Calculated properties

r2SCAN on r2SCAN+rVV10 geometries run on (0001) face of ruthenium with 25% of its hcp hollows filled by oxygen in a 2×2 superstructure, surface Ru atom (bonded to O and 9 Ru, and to N of the adsorbate; 1.0 Å below the adsorbate-free surface's top heavy atom) beside intact adsorbed SiH2(NEt2)2, surface coverage 0.57 nm⁻² (remark: partly dissociated, with a bond stretched by over 18%; at best metastable, as a reacted form is lower; a bond of the surface opens) finished: Bader effective charge of ruthenium in the ground state = 0.33 e, Bader charge of Ru with the core hole (hole charge included) = 0.02 e